With DFT-PBEsol, we obtain for HfO<sub>2</sub> with the antipolar Pbca structure (polar-phase (001) in-plane lattice, ε<sub>∥</sub> = -3%, this phase in its lowest-energy epitaxial orientation) (remark: not checked against measurements) a shortest edge of the pseudocubic cell of 4.867 Å, a middle edge of the pseudocubic cell of 5.071 Å and a longest edge of the pseudocubic cell of 5.260 Å.
Calculations on an oxygen interstitial defect (O<sub>i</sub>) in AlZr<sub>3</sub> in Pm-3m with RPBE + defect scattering theory (remark: not checked against measurements) yield a residual resistivity in the dilute limit of 28.7 μΩ cm per at.%.
Calculations on O elimination from cyclo[CH(O)CH<sub>2</sub>CH<sub>2</sub>CHCHCH]* on Ru(10-15) to give chd* + O* (chd: 1,3-cyclohexadiene) with harmonic transition-state theory on optB88-vdW//rev-vdW-DF2 (remark: the same calculation in rev-vdW-DF2 missed its lab check on barriers) yield a log10 of the forward rate constant in s⁻¹ (200 °C) of 10.1, a log10 of the forward rate constant in s⁻¹ (300 °C) of 10.7, a log10 of the forward rate constant in s⁻¹ (400 °C) of 11.1 and a log10 of the backward rate constant in s⁻¹ (300 °C, per site at unit coverages) of -2.0.
Calculations on the gas-phase reaction Al(CH3)3 + Si(OH)(CH3)(OSiH3)2 → Al(OSi(CH3)(OSiH3)2)(CH3)2 + CH4 (second reactant: a molecular model of a silanol beside a methyl; surface modeled: a low-k organosilicate) with PBE0-D3(BJ)//ωB97X-D3(BJ) (remark: not checked against measurements; the new group bends back onto the metal, which a surface may not allow) yield a reaction enthalpy at 298 K of -177.9 kJ/mol.
Calculations on AlEt3 adsorbed on amorphous SiO2 with 4.1 OH per nm² (coverage 0.69 per nm², reacted: split into AlC4H10 (on O) and C2H5 (on Si), 1 Al-C bond opened) with HSE06-D3//r²SCAN+rVV10 (remark: the same calculation in r2SCAN+rVV10 missed its lab check; one small patch, and a learned potential made the glass; counts from the monomer, though the vapour can be largely dimers; the surface is metastable, as it has a lower form; other products may be lower) yield a reactive adsorption energy from the gas (negative if exothermic) of -1.93 eV.
With DFT-HSE06, we obtain for a gallium monovacancy (VGa) in β-gallium oxide (Ga site in a shell of 4 O, mean radius 1.84 Å, charge states -2 and -3 with net moments of 1 μB and 0 μB respectively, the -2 state being metastable) (remark: one charge is never the lowest (negative U)) a mass-weighted displacement ΔQ between the charge states (-2/-3) of 2.74 amu^½ Å and a largest displacement of an atom between the charge states (-2/-3) of 0.23 Å.
Calculations on tBuCOOH adsorbed on hydroxylated α-Al2O3(0001), with 15.3 bridging OH per nm² (molecularly adsorbed at 0.73 per nm²) with r²SCAN+rVV10 (remark: not checked against measurements) yield an adsorption energy (negative if bound) of -1.11 eV.
Calculations on the aqueous cleavage of the Si-N bond of Si(NH2)3-NHCH3 (a cluster model of SiCN) by HF (3 further explicit waters, etchant at 1 mol/L, associative path) with ωB97M-V/C-PCM//B3LYP-D4 (remark: this method missed its lab check; the change with temperature is unreliable; ωB97M-V's Si-N barriers are far below those from measured etch rates) yield a log10 of the Eyring rate per bond in s⁻¹ (80 °C, 1 mol/L of etchant) of 8.8.
Calculations on Fe on Hf's site in free-standing monolayer 1T-HfS2 with rev-vdW-DF2 (remark: not checked against measurements) yield a formation energy when neutral (from bcc Fe and hcp Hf) of 4.85 eV.
Calculations on a free-standing (001) film of 2 cation layers cut from tetragonal (P42/nmc) Hf0.5Zr0.5O2 (indexed on a 3.6 × 3.6 × 5.2 Å cell, Hf and Zr in alternate planes, bare, held to its symmetry) with r²SCAN+rVV10 (remark: not checked against measurements; keeps its phase only while its symmetry is held) yield a spacing between cation layers 1 and 2 (counted from the surface, mean of both faces) of 2.680 Å.
Calculations on the neutral aqueous hydrolysis of SiH(SiH<sub>3</sub>)<sub>2</sub>-H (a molecular model of silicon) at the Si–H bond (no further explicit waters, etchant at 1 mol/L, direct path with no adduct) with LC-ωPBE-D3(BJ)/SMD//B3LYP-D4 (remark: this method missed its lab check; the change with temperature is unreliable) yield a log10 of the Eyring rate per bond in s⁻¹ (80 °C, in pure water) of -15.1 and a log10 of the Eyring rate per bond in s⁻¹ (160 °C, in pure water) of -10.7.
With RPBE//r²SCAN+rVV10, we obtain for the etch step H2O2(g) → H2O (near the surface, with no covalent bond to it) + O (on the site's neighbour Si and a further Ge), with the surface's Si-Ge parted (the first reaction of H2O2 near the Si-Si back bond of (*Ge)(*GeH)(*Si)SiH) on Si<sub>0.5</sub>Ge<sub>0.5</sub>(100)(2×1) with two H per dimer (one on each atom) (at a site with one Si that starts bonded to Si at 2.36, Si at 2.36, Si at 2.39 and Ge at 2.41 Å, 1.22 nm² cell) (remark: r2SCAN+rVV10 missed its lab check on barriers; another bond may react more easily; one random arrangement of the alloy) an activation barrier (from the adsorbed state) of 0.81 eV, a transition-state energy (relative to the separated reactants) of 0.96 eV, a reverse barrier of 4.24 eV and an overall barrier (largest rise from any state to a later one) of 0.96 eV.
Calculations on L12 Ir<sub>3</sub>Zr (r2SCAN-relaxed structure) with DFT-HSE06 yield a mean Fermi velocity of 7.93 ×10⁵ m/s.
With PBEsol on HSE06 geometries, we obtain for an oxygen monovacancy (VO) in hexagonal lanthanum oxide in P-3m1 (charge -1, spin 1/2, on the O site with 6 La at a mean 2.73 Å, about C3v symmetry, nucleus: La with 6 O at 2.37 to 2.85 Å, 3.72 Å from the atom with the most spin, mean of 3 alike) (remark: hardly checked against measurements for such a metal; this charge is never the stable one; the defect's images may have set the spin's place; the orbital term is left out, and may be large; the isotropic part lacks core polarization) an isotropic ¹³⁹La hyperfine coupling a of 15.4 MHz and an axial ¹³⁹La hyperfine coupling b (A∥ = a + 2b) of 5.58 MHz.
Calculations on a freestanding 0.42 nm (110) film of AlIr in Pm-3m (2 monolayers) with PBEsol on rescaled r²SCAN geometries (remark: not checked against measurements) yield an excess energy over the bulk crystal (0 K) of 0.962 eV/atom and an excess energy per nominal surface area (0 K) of 2.44 J/m².
With PBEsol on HSE06 geometries, we obtain for Mg on In's site in bixbyite In2O3 in Ia-3 (charge +1, spin 1, on the In site with 6 O at a mean 2.19 Å, about C1 symmetry, nucleus: In with 6 O at 2.12 to 2.32 Å, 4.28 Å from the atom with the most spin) (remark: a lower, rearranged state exists; the isotropic part lacks core polarization) an isotropic ¹¹⁵In hyperfine coupling a of -58.7 MHz and an axial ¹¹⁵In hyperfine coupling b (A∥ = a + 2b) of 2.34 MHz.
With scalar-relativistic LDA, we obtain for a pair of neutral C and Ar atoms in vacuum (lowest-energy state found, with respect to the isolated atoms) (remark: not checked against measurements) an interaction energy (1.4 Å apart) of 2.950 eV, an interaction energy (1.5 Å apart) of 1.676 eV, an interaction energy (1.6 Å apart) of 0.879 eV, an interaction energy (1.8 Å apart) of 0.045 eV, an interaction energy (2 Å apart) of -0.275 eV and an interaction energy (2.2 Å apart) of -0.352 eV.
With optB88-vdW//rev-vdW-DF2, we obtain for the dissociation of adsorbed PH<sub>3</sub> into adsorbed PH<sub>2</sub> and H on Rh(111) (remark: the same calculation in rev-vdW-DF2 missed its lab check; the saddle is mainly another motion than the bond's breaking) an activation barrier from the adsorbed reactant of 0.14 eV and an energy of the transition state relative to the gas-phase reactant of -1.56 eV.
With r²SCAN+rVV10, we obtain for HfCl<sub>4</sub> adsorbed on fluorinated rutile TiO<sub>2</sub>(110) with 5.2 terminal and 5.2 bridging F per nm² (molecularly adsorbed at 0.87 per nm²) (remark: not checked against measurements; depends on the slab's thickness; the surface is metastable, as it has a lower form) an adsorption energy (negative if bound) of -0.72 eV.
With r²SCAN+rVV10//rev-vdW-DF2, we obtain for CH<sub>2</sub>* on Si-terminated t-MoSi<sub>2</sub>(112) (remark: the same calculation in rev-vdW-DF2 missed its lab check) a formation energy (against CH4(g) and H2(g)) of 0.59 eV.
Calculations on polar o-phase (Pca21) Hf<sub>0.75</sub>Zr<sub>0.25</sub>O<sub>2</sub> containing uncompensated O vacancies at a site concentration of 3.12% (fully relaxed, single Hf<sub>24</sub>Zr<sub>8</sub>O<sub>62</sub> SQS) with r²SCAN+rVV10 (remark: not checked against measurements) yield a Hill bulk modulus of 216 GPa and a Hill shear modulus of 114 GPa.
With LDA on r²SCAN+rVV10 geometries, we obtain for As substituting for N at the 180° domain wall on (21-30) in wurtzite GaN (IDB* structure, kink-kink separation 2.5 cells, kink-mediated wall motion using the existing kinks, defect charge state q = 0, areal density 1/(87 Å²) on the wall) (remark: not checked against measurements) a binding energy to the wall (positive if they attract) of 0.039 eV and a size of its energy difference between the two domains of 0.000 eV.
Calculations on Ca-doped m-HfO<sub>2</sub> (P21/c), 3.12 cat% Ca, with 1.56% compensating O vacancies (ε<sub>xx</sub> = ε<sub>yy</sub> = -2% referred to the polar phase's (001) plane, this phase's own lowest-energy orientation, one SQS realization, Hf<sub>31</sub>CaO<sub>63</sub>) with DFT-PBEsol (remark: not checked against measurements) yield a mean static permittivity (at fixed strain) of 17.2, a static permittivity normal to the film (at fixed strain, with its long axis along the film's normal and its twofold axis in the film's plane) of 14.9, a mean optical permittivity of 4.93, a lowest principal static permittivity (at fixed strain) of 14.5, a middle principal static permittivity (at fixed strain) of 18.1 and a highest principal static permittivity (at fixed strain) of 18.9.
Calculations on gaseous SiH(OEt)3 (name: triethoxysilane) with ωB97M-V//ωB97X-D3(BJ) yield a change in the cation's energy on relaxing from the neutral's geometry of -0.73 eV.